Relaxed structures from a DFT study of Ni(Me-amd)2 adsorbed on Ni/Si-terminated NiSi(111) precovered with 2.6 H per nm²

They can include metastable forms and reference structures, such as a clean host or a free molecule. Learned potentials proposed many of the starting structures, and made any amorphous part.

A slab (C8H22N4Ni57Si64), relaxed in rev-vdW-DF2 with the first 68 atoms held:
155
Lattice="12.7812 0 0 -2.3901 12.0786 0 0 0 25" pbc="T T F"
Si 12.391 1.375 6
Si 5.402 4.395 6
Si 11.195 7.415 6
Si 4.207 10.434 6
Ni 7.761 0.351 6.214
Ni 0.773 3.371 6.214
Ni 6.566 6.391 6.214
Ni -0.422 9.41 6.214
Si 2.795 2.331 6.349
Si 8.588 5.351 6.349
Si 1.6 8.37 6.349
Si 7.393 11.39 6.349
Si 8.068 2.721 6.425
Si 1.08 5.741 6.425
Si 6.873 8.76 6.425
Si -0.115 11.78 6.425
Ni 10.09 1.681 6.56
Ni 3.102 4.701 6.56
Ni 8.895 7.721 6.56
Ni 1.907 10.74 6.56
Si 5.46 0.657 6.774
Si 11.253 3.677 6.774
Si 4.265 6.697 6.774
Si 10.058 9.716 6.774
Ni 4.741 2.824 7.511
Ni 10.534 5.844 7.511
Ni 3.546 8.863 7.511
Ni 9.339 11.883 7.511
Ni 1.213 1.257 7.78
Ni 7.007 4.277 7.78
Ni 0.018 7.296 7.78
Ni 5.811 10.316 7.78
Si 7.483 0.404 8.517
Si 0.494 3.424 8.517
Si 6.288 6.443 8.517
Si -0.701 9.463 8.517
Ni 8.646 2.4 8.731
Ni 1.658 5.42 8.731
Ni 7.451 8.439 8.731
Ni 0.463 11.459 8.731
Si 10.668 1.36 8.866
Si 3.16 1.75 8.942
Si 3.68 4.379 8.866
Si 8.953 4.77 8.942
Si 9.473 7.399 8.866
Si 1.965 7.789 8.942
Si 2.485 10.419 8.866
Si 7.758 10.809 8.942
Ni 5.182 0.71 9.077
Ni 10.975 3.73 9.077
Ni 3.987 6.749 9.077
Ni 9.78 9.769 9.077
Si 6.345 2.706 9.291
Si -0.643 5.725 9.291
Si 5.15 8.745 9.291
Si -1.838 11.765 9.291
Ni -0.167 1.853 10.028
Ni 5.627 4.873 10.028
Ni -1.362 7.892 10.028
Ni 4.432 10.912 10.028
Ni 9.087 0.286 10.296
Ni 2.099 3.305 10.296
Ni 7.892 6.325 10.296
Ni 0.903 9.345 10.296
Si 8.368 2.453 11.033
Si 1.38 5.472 11.033
Si 7.173 8.492 11.033
Si 0.185 11.512 11.033
Ni 9.531 4.464 11.246
Ni 8.332 10.498 11.229
Ni 3.725 1.45 11.305
Ni 2.544 7.488 11.255
Si 5.762 0.405 11.418
Si 11.533 3.376 11.428
Si 4.554 6.405 11.42
Si 9.836 6.831 11.427
Si 10.344 9.429 11.44
Si 2.852 9.85 11.446
Si 11.028 0.777 11.473
Si 4.054 3.785 11.487
Ni -2.134 11.786 11.537
Ni 6.081 2.738 11.615
Ni -0.927 5.757 11.575
Ni 4.876 8.777 11.586
Si 7.242 4.732 11.722
Si 0.261 7.747 11.739
Si 6.057 10.775 11.745
Si 1.419 1.711 11.751
Ni 0.684 3.915 12.567
Ni 6.494 6.907 12.552
Ni 7.661 0.928 12.715
Ni -0.547 9.934 12.69
Ni 9.919 2.318 12.848
Ni 2.956 5.348 12.813
Ni 8.755 8.361 12.821
Ni 1.725 11.354 12.838
Si 9.152 4.373 13.616
Ni 10.28 6.433 13.625
Si 2.151 7.359 13.641
Ni 3.312 9.402 13.645
Si 8.031 10.407 13.636
Ni 11.56 0.426 13.67
Si 3.298 1.421 13.654
Ni 4.504 3.453 13.753
Ni 6.795 4.557 13.847
Si -1.547 11.602 13.83
Si 3.754 11.693 13.839
Ni 1.01 1.731 13.924
Ni -0.164 7.58 13.882
Ni 5.689 10.56 13.907
Si 11.83 2.837 14.009
Si -0.577 5.336 13.957
Si 4.891 5.801 14.008
Si 5.269 8.315 13.966
Si 10.644 8.726 14.092
Si 8.068 6.582 14.223
Si 9.344 0.504 14.259
Si 2.261 3.696 14.282
Si 1.11 9.609 14.277
Si 6.342 2.24 14.351
Ni 4.717 0.557 15.191
H 10.423 9.303 15.474
H 9.226 0.717 15.744
H 1.99 4.093 15.715
H 7.793 6.861 15.683
N 0.781 9.836 16.042
N 6.988 2.284 16.091
H 7.211 4.363 16.145
N 3.214 0.08 16.388
H 8.732 3.488 16.446
H 1.513 7.918 16.482
N 6.05 0.245 16.587
C 7.642 3.473 16.632
H 1.691 1.532 16.702
C 0.318 10.983 16.657
H -0.232 8.077 16.782
C 0.736 8.603 16.849
C 6.926 1.179 16.879
H 3.358 2.094 16.936
H 2.932 10.393 16.884
C 2.683 1.243 17.098
H 4.646 10.57 17.291
C 3.663 11.07 17.334
H -1.545 11.606 17.518
H -1.262 9.857 17.617
H 7.452 3.566 17.712
C -0.779 10.836 17.687
H 0.959 8.828 17.903
H 8.7 1.709 18.003
H 8.204 0.011 18.147
C 7.835 1.042 18.071
H 2.598 1.065 18.182
H 3.395 11.231 18.394
H -0.397 10.97 18.713
H 7.29 1.266 19.003

A slab (C8H22N4Ni57Si64), relaxed in rev-vdW-DF2 with the first 68 atoms held:
155
Lattice="12.7812 0 0 -2.3901 12.0786 0 0 0 25" pbc="T T F"
Si 12.391 1.375 6
Si 5.402 4.395 6
Si 11.195 7.415 6
Si 4.207 10.434 6
Ni 7.761 0.351 6.214
Ni 0.773 3.371 6.214
Ni 6.566 6.391 6.214
Ni -0.422 9.41 6.214
Si 2.795 2.331 6.349
Si 8.588 5.351 6.349
Si 1.6 8.37 6.349
Si 7.393 11.39 6.349
Si 8.068 2.721 6.425
Si 1.08 5.741 6.425
Si 6.873 8.76 6.425
Si -0.115 11.78 6.425
Ni 10.09 1.681 6.56
Ni 3.102 4.701 6.56
Ni 8.895 7.721 6.56
Ni 1.907 10.74 6.56
Si 5.46 0.657 6.774
Si 11.253 3.677 6.774
Si 4.265 6.697 6.774
Si 10.058 9.716 6.774
Ni 4.741 2.824 7.511
Ni 10.534 5.844 7.511
Ni 3.546 8.863 7.511
Ni 9.339 11.883 7.511
Ni 1.213 1.257 7.78
Ni 7.007 4.277 7.78
Ni 0.018 7.296 7.78
Ni 5.811 10.316 7.78
Si 7.483 0.404 8.517
Si 0.494 3.424 8.517
Si 6.288 6.443 8.517
Si -0.701 9.463 8.517
Ni 8.646 2.4 8.731
Ni 1.658 5.42 8.731
Ni 7.451 8.439 8.731
Ni 0.463 11.459 8.731
Si 10.668 1.36 8.866
Si 3.16 1.75 8.942
Si 3.68 4.379 8.866
Si 8.953 4.77 8.942
Si 9.473 7.399 8.866
Si 1.965 7.789 8.942
Si 2.485 10.419 8.866
Si 7.758 10.809 8.942
Ni 5.182 0.71 9.077
Ni 10.975 3.73 9.077
Ni 3.987 6.749 9.077
Ni 9.78 9.769 9.077
Si 6.345 2.706 9.291
Si -0.643 5.725 9.291
Si 5.15 8.745 9.291
Si -1.838 11.765 9.291
Ni -0.167 1.853 10.028
Ni 5.627 4.873 10.028
Ni -1.362 7.892 10.028
Ni 4.432 10.912 10.028
Ni 9.087 0.286 10.296
Ni 2.099 3.305 10.296
Ni 7.892 6.325 10.296
Ni 0.903 9.345 10.296
Si 8.368 2.453 11.033
Si 1.38 5.472 11.033
Si 7.173 8.492 11.033
Si 0.185 11.512 11.033
Ni 9.528 4.46 11.241
Ni 8.342 10.499 11.212
Ni 3.73 1.447 11.307
Ni 2.534 7.492 11.283
Si 5.773 0.411 11.421
Si 11.533 3.382 11.43
Si 4.541 6.4 11.424
Si 10.352 9.425 11.423
Si 2.853 9.851 11.417
Si 11.025 0.789 11.465
Si 4.052 3.788 11.488
Si 9.833 6.829 11.459
Ni 6.081 2.743 11.615
Ni -0.933 5.761 11.579
Ni 4.895 8.793 11.629
Ni -2.131 11.799 11.573
Si 1.426 1.714 11.749
Si 7.24 4.736 11.719
Si 6.063 10.782 11.742
Si 0.236 7.761 11.756
Ni 0.683 3.91 12.568
Ni 6.478 6.909 12.556
Ni -0.502 9.948 12.597
Ni 7.668 0.929 12.723
Ni 9.92 2.336 12.849
Ni 2.942 5.336 12.826
Ni 8.733 8.381 12.822
Ni 1.743 11.352 12.83
Si 9.165 4.4 13.618
Ni 3.261 9.39 13.608
Si 8.098 10.47 13.584
Ni 11.531 0.467 13.671
Si 3.294 1.389 13.659
Ni 10.272 6.48 13.674
Si 2.1 7.34 13.657
Ni 4.5 3.422 13.753
Ni 6.796 4.544 13.841
Si 3.774 11.668 13.842
Ni 0.997 1.638 13.911
Si -0.577 5.357 13.949
Ni -0.207 7.631 13.915
Ni 5.702 10.483 13.915
Si -1.682 11.45 13.925
Si 11.848 2.843 14.016
Si 4.883 5.755 14.027
Si 5.112 8.202 13.985
Si 10.651 8.866 14.004
Si 8.041 6.583 14.217
Si 9.325 0.516 14.267
Si 2.248 3.637 14.271
Si 1.092 9.626 14.269
Si 6.356 2.23 14.351
H 6.059 9.2 14.93
Ni 4.736 0.551 15.188
H 1.96 4.015 15.705
H 7.769 6.863 15.678
H 9.231 0.71 15.755
N 0.778 9.863 16.033
N 7 2.281 16.094
H 7.221 4.359 16.145
N 3.228 0.104 16.395
H 8.743 3.485 16.444
H 1.502 7.945 16.49
N 6.068 0.237 16.584
C 7.653 3.471 16.632
C 0.312 11.012 16.645
H 1.708 1.561 16.707
H -0.239 8.115 16.798
C 6.939 1.175 16.881
H 3.377 2.115 16.949
C 0.73 8.639 16.854
H 2.954 10.382 16.868
C 2.698 1.267 17.105
H 4.664 10.564 17.295
C 3.679 11.06 17.328
H -1.315 9.901 17.539
H -1.554 11.66 17.485
C -0.811 10.867 17.648
H 7.467 3.564 17.712
H 0.959 8.877 17.904
H 8.705 1.711 18.018
C 7.843 1.041 18.078
H 8.214 0.011 18.155
H 2.607 1.083 18.188
H 3.397 11.217 18.385
H -0.45 10.96 18.685
H 7.29 1.26 19.007

A slab (C8H22N4Ni57Si64), relaxed in rev-vdW-DF2 with the first 68 atoms held:
155
Lattice="12.7812 0 0 -2.3901 12.0786 0 0 0 25" pbc="T T F"
Si 12.391 1.375 6
Si 5.402 4.395 6
Si 11.195 7.415 6
Si 4.207 10.434 6
Ni 7.761 0.351 6.214
Ni 0.773 3.371 6.214
Ni 6.566 6.391 6.214
Ni -0.422 9.41 6.214
Si 2.795 2.331 6.349
Si 8.588 5.351 6.349
Si 1.6 8.37 6.349
Si 7.393 11.39 6.349
Si 8.068 2.721 6.425
Si 1.08 5.741 6.425
Si 6.873 8.76 6.425
Si -0.115 11.78 6.425
Ni 10.09 1.681 6.56
Ni 3.102 4.701 6.56
Ni 8.895 7.721 6.56
Ni 1.907 10.74 6.56
Si 5.46 0.657 6.774
Si 11.253 3.677 6.774
Si 4.265 6.697 6.774
Si 10.058 9.716 6.774
Ni 4.741 2.824 7.511
Ni 10.534 5.844 7.511
Ni 3.546 8.863 7.511
Ni 9.339 11.883 7.511
Ni 1.213 1.257 7.78
Ni 7.007 4.277 7.78
Ni 0.018 7.296 7.78
Ni 5.811 10.316 7.78
Si 7.483 0.404 8.517
Si 0.494 3.424 8.517
Si 6.288 6.443 8.517
Si -0.701 9.463 8.517
Ni 8.646 2.4 8.731
Ni 1.658 5.42 8.731
Ni 7.451 8.439 8.731
Ni 0.463 11.459 8.731
Si 10.668 1.36 8.866
Si 3.16 1.75 8.942
Si 3.68 4.379 8.866
Si 8.953 4.77 8.942
Si 9.473 7.399 8.866
Si 1.965 7.789 8.942
Si 2.485 10.419 8.866
Si 7.758 10.809 8.942
Ni 5.182 0.71 9.077
Ni 10.975 3.73 9.077
Ni 3.987 6.749 9.077
Ni 9.78 9.769 9.077
Si 6.345 2.706 9.291
Si -0.643 5.725 9.291
Si 5.15 8.745 9.291
Si -1.838 11.765 9.291
Ni -0.167 1.853 10.028
Ni 5.627 4.873 10.028
Ni -1.362 7.892 10.028
Ni 4.432 10.912 10.028
Ni 9.087 0.286 10.296
Ni 2.099 3.305 10.296
Ni 7.892 6.325 10.296
Ni 0.903 9.345 10.296
Si 8.368 2.453 11.033
Si 1.38 5.472 11.033
Si 7.173 8.492 11.033
Si 0.185 11.512 11.033
Ni 9.541 4.463 11.224
Ni 8.331 10.499 11.244
Ni 3.73 1.455 11.324
Ni 2.53 7.489 11.262
Si 5.769 0.401 11.424
Si 11.546 3.387 11.424
Si 4.051 3.791 11.45
Si 4.532 6.403 11.431
Si 10.351 9.426 11.428
Si 2.852 9.845 11.45
Si 11.026 0.785 11.462
Si 9.838 6.83 11.464
Ni 4.863 8.763 11.547
Ni 6.085 2.736 11.604
Ni -0.927 5.763 11.58
Ni -2.128 11.791 11.565
Si 7.266 4.721 11.702
Si 6.044 10.772 11.75
Si 1.417 1.714 11.751
Si 0.244 7.758 11.757
Ni 0.69 3.914 12.576
Ni 6.439 6.894 12.627
Ni -0.492 9.943 12.61
Ni 7.656 0.956 12.735
Ni 9.931 2.35 12.832
Ni 2.957 5.33 12.82
Ni 8.732 8.373 12.835
Ni 1.735 11.344 12.842
Si 9.185 4.401 13.6
Ni 3.367 9.395 13.643
Si 8.017 10.453 13.637
Ni 11.537 0.448 13.654
Si 3.27 1.368 13.668
Ni 4.497 3.38 13.681
Ni 10.286 6.481 13.683
Si 2.162 7.346 13.652
Ni 6.811 4.505 13.814
Ni 0.993 1.641 13.916
Ni -0.171 7.631 13.915
Si 5.447 8.507 13.852
Ni 5.712 10.705 13.933
Si -1.672 11.453 13.919
Si 3.737 11.713 13.86
Si 11.851 2.84 14.008
Si -0.549 5.37 13.954
Si 10.667 8.848 13.989
Si 4.865 5.668 14.082
Si 8.049 6.556 14.233
Si 9.357 0.605 14.285
Si 2.271 3.641 14.269
Si 1.149 9.606 14.269
Si 6.325 2.232 14.366
Ni 4.706 0.566 15.218
H 4.667 6.264 15.459
H 2.002 4.014 15.709
H 7.783 6.803 15.7
H 9.272 0.877 15.762
N 0.823 9.834 16.034
N 6.968 2.305 16.103
H 7.184 4.384 16.111
N 3.201 0.075 16.404
H 8.708 3.52 16.436
H 1.602 7.938 16.495
N 6.036 0.271 16.623
C 7.617 3.507 16.619
C 0.317 10.967 16.644
H 1.646 1.5 16.687
H -0.148 8.053 16.785
C 6.91 1.21 16.906
C 0.804 8.606 16.852
H 2.939 10.412 16.923
H 3.297 2.084 16.977
C 2.631 1.222 17.109
H 4.645 10.613 17.352
C 3.656 11.101 17.379
H -1.289 9.807 17.512
H -1.575 11.559 17.47
C -0.812 10.785 17.634
H 7.424 3.625 17.696
H 1.016 8.848 17.905
H 8.671 1.777 18.034
C 7.823 1.089 18.097
H 8.217 0.067 18.166
H 2.515 1.028 18.188
H 3.371 11.264 18.434
H -0.463 10.878 18.676
H 7.272 1.292 19.031

A slab (C8H22N4Ni57Si64, net moment 0.3 μB), relaxed in rev-vdW-DF2 with the first 68 atoms held:
155
Lattice="12.7812 0 0 -2.3901 12.0786 0 0 0 32.5" pbc="T T F"
Si 12.391 1.375 6
Si 5.402 4.395 6
Si 11.195 7.415 6
Si 4.207 10.434 6
Ni 7.761 0.351 6.214
Ni 0.773 3.371 6.214
Ni 6.566 6.391 6.214
Ni -0.422 9.41 6.214
Si 2.795 2.331 6.349
Si 8.588 5.351 6.349
Si 1.6 8.37 6.349
Si 7.393 11.39 6.349
Si 8.068 2.721 6.425
Si 1.08 5.741 6.425
Si 6.873 8.76 6.425
Si -0.115 11.78 6.425
Ni 10.09 1.681 6.56
Ni 3.102 4.701 6.56
Ni 8.895 7.721 6.56
Ni 1.907 10.74 6.56
Si 5.46 0.657 6.774
Si 11.253 3.677 6.774
Si 4.265 6.697 6.774
Si 10.058 9.716 6.774
Ni 4.741 2.824 7.511
Ni 10.534 5.844 7.511
Ni 3.546 8.863 7.511
Ni 9.339 11.883 7.511
Ni 1.213 1.257 7.78
Ni 7.007 4.277 7.78
Ni 0.018 7.296 7.78
Ni 5.811 10.316 7.78
Si 7.483 0.404 8.517
Si 0.494 3.424 8.517
Si 6.288 6.443 8.517
Si -0.701 9.463 8.517
Ni 8.646 2.4 8.731
Ni 1.658 5.42 8.731
Ni 7.451 8.439 8.731
Ni 0.463 11.459 8.731
Si 10.668 1.36 8.866
Si 3.16 1.75 8.942
Si 3.68 4.379 8.866
Si 8.953 4.77 8.942
Si 9.473 7.399 8.866
Si 1.965 7.789 8.942
Si 2.485 10.419 8.866
Si 7.758 10.809 8.942
Ni 5.182 0.71 9.077
Ni 10.975 3.73 9.077
Ni 3.987 6.749 9.077
Ni 9.78 9.769 9.077
Si 6.345 2.706 9.291
Si -0.643 5.725 9.291
Si 5.15 8.745 9.291
Si -1.838 11.765 9.291
Ni -0.167 1.853 10.028
Ni 5.627 4.873 10.028
Ni -1.362 7.892 10.028
Ni 4.432 10.912 10.028
Ni 9.087 0.286 10.296
Ni 2.099 3.305 10.296
Ni 7.892 6.325 10.296
Ni 0.903 9.345 10.296
Si 8.368 2.453 11.033
Si 1.38 5.472 11.033
Si 7.173 8.492 11.033
Si 0.185 11.512 11.033
Ni 3.722 1.445 11.265
Ni 9.515 4.464 11.259
Ni 2.527 7.484 11.265
Ni 8.32 10.504 11.265
Si 5.744 0.371 11.43
Si 11.538 3.391 11.428
Si 4.549 6.41 11.43
Si 10.342 9.43 11.429
Si 11.023 0.789 11.466
Si 4.035 3.81 11.466
Si 9.828 6.829 11.465
Si 2.84 9.848 11.466
Ni 6.055 2.743 11.583
Ni -0.933 5.763 11.583
Ni 4.861 8.782 11.584
Ni -2.128 11.802 11.585
Si 1.436 1.717 11.761
Si 7.228 4.738 11.759
Si 0.24 7.757 11.762
Si 6.033 10.777 11.763
Ni 7.686 0.881 12.576
Ni 0.7 3.9 12.574
Ni 6.49 6.921 12.578
Ni -0.498 9.939 12.577
Ni 9.929 2.344 12.836
Ni 2.941 5.365 12.837
Ni 8.734 8.385 12.837
Ni 1.746 11.403 12.836
Si 9.152 4.392 13.646
Ni 11.484 0.428 13.68
Si 3.364 1.37 13.664
Ni 4.494 3.449 13.679
Ni 10.29 6.467 13.677
Si 2.167 7.411 13.664
Ni 3.302 9.488 13.679
Si 7.96 10.431 13.665
Ni 1.025 1.577 13.926
Si 6.431 2.323 13.94
Ni 6.813 4.599 13.924
Si -0.549 5.345 13.944
Ni -0.173 7.619 13.927
Si 5.242 8.367 13.948
Ni 5.621 10.642 13.929
Si -1.749 11.382 13.949
Si 11.875 2.799 13.996
Si 4.881 5.821 14.006
Si 10.675 8.839 14.003
Si 3.686 11.859 14.005
Si 9.264 0.581 14.27
Si 2.275 3.596 14.267
Si 8.069 6.615 14.264
Si 1.081 9.637 14.268
H 8.999 0.896 15.721
H 2.006 3.906 15.718
H 7.811 6.912 15.721
H 0.815 9.946 15.718
H 10.56 3.504 16.557
H 7.509 3.082 16.728
H 9.188 4.624 16.735
C 10.033 4.167 17.267
H 10.736 4.961 17.554
C 7.222 3.073 17.793
H 6.497 2.257 17.928
H 6.706 4.027 18.012
C 9.572 3.39 18.456
N 8.365 2.854 18.642
H -0.508 3.578 18.998
N 10.293 3.123 19.552
C 11.573 3.719 19.838
H 11.507 4.803 20.051
H 5.406 2.015 20.263
H 6.137 0.415 20.531
Ni 8.728 2.616 20.477
H 12.013 3.23 20.718
C 5.944 1.4 20.996
N 7.161 2.069 21.385
H 5.273 1.243 21.857
N 9.084 2.344 22.319
C 7.892 1.755 22.457
H 10.706 1.046 22.779
H 11.008 2.789 22.981
C 10.25 2.003 23.096
H 5.367 11.893 23.361
C 7.475 0.857 23.58
H 6.388 0.887 23.726
H 10.013 1.925 24.17
H 7.965 1.146 24.518
